Formula & Symmetry & Case & Method & Calculated band gap [eV] \\
\hline
Ti2RhSi2 & P4/mbm & (100) surface, 6.1 Å film & DFT (r2SCAN) & 0.00 \\
GaMn$_{3}$Hf$_{2}$(10-10) slab & P6$_{3}$/mmc, no. 194 & 4.2 Å thick layer & HSEsol & 0.00 \\
SnMgSi$_{2}$O$_{6}$(001) slab & C2/c, no. 15 & 5.1 Å thick layer & HISS & 5.90 \\
TaHf$_{2}$C$_{2}$N(11-20) slab & P3m1, no. 156 & 8.0 Å thick layer & hybrid DFT (HSE06) & 0.00 \\
B$_{2}$S$_{2}$O$_{9}$ & C2, no. 5 & - & HSE06+D3 & 9.33 \\
Al$_{2}$Cu$_{2}$Ni(010) slab & Cm, no. 8 & 5.3 Å thick layer & hybrid DFT (HSE06) & 0.00 \\
Al$_{3}$Cu$_{4}$Ag(11-20) slab & P3m1, no. 156 & 4.1 Å thick layer & DFT (r2SCAN) & 0.00 \\
W$_{2}$ZrTe$_{6}$ & P-31m, no. 162 & - & rev-vdW-DF2 & 0.00 \\
SrBaTe$_{2}$(11-20) slab & R3m, no. 160 & 11.7 Å thick layer & hybrid DFT (HSE06) & 2.56 \\
HgCd$_{2}$PbSe$_{4}$ & I-42m, no. 121 & - & DD-r²SCANH & 1.93 \\
Rb$_{2}$HOBr(010) slab & P2$_{1}$/m, no. 11 & 11.0 Å thick layer & DFT (r2SCAN) & 3.58 \\
Co$_{3}$Fe(11-20) slab & R-3m, no. 166 & 7.4 Å thick layer & hybrid DFT (HSE06) & 0.00 \\
Cd$_{2}$Mg$_{2}$S$_{3}$Te(11-20) slab & P3m1, no. 156 & 10.5 Å thick layer & sX-LDA & 1.87 \\
Sn$_{2}$Au$_{3}$Sb & - & (110)-oriented slab, thickness t ≈ 13 Å (ordered-cell indices) & HISS & 0.00 \\
Cr$_{3}$V(001) slab & Cmcm, no. 63 & 4.0 Å thick layer & DFT (PBEsol) & 0.00 \\
Hf4CuZn3 & P4/mmm & (110) surface, 6.8 Å film & DFT (PBEsol) & 0.00 \\